Calculated properties

| Crystal | Symmetry | System | Method | Remark | Result |
|---|---|---|---|---|---|
| monoclinic ZrO2 | P21/c | Ca on Zr's site next to Ca on Zr's site | r2SCAN | - | association energy for $\mathrm{Ca_{Zr}}$′′ + $\mathrm{Ca_{Zr}}$′′ -> ($\mathrm{Ca_{Zr}}$–$\mathrm{Ca_{Zr}}$)′′′′ (energy cost of separating the pair) -0.64 eV |
| MgCd2Se2S | Cmc21 | (310) surface, ending in CdSe over MgCdSeS, from the bulk band edges | HSE06 | - | electron affinity 4.21 eV |
| MgGeN$_{2}$ | Cm | $\mathrm{Co_{Mg}}$ center, site at 0 0 0, multiplicity 2, Wyckoff letter a | HSE06 | further charges may be stable | (+/0) defect level above the top of the valence band 0.57 eV; (+/0) defect level below the bottom of the conduction band 2.19 eV |
| Zn$_{2}$MgLa | Fm$\bar{3}$m | (111) face, terminated by a half-occupied layer of Mg over Zn | r2SCAN | - | surface energy 1.12 J/m^2 |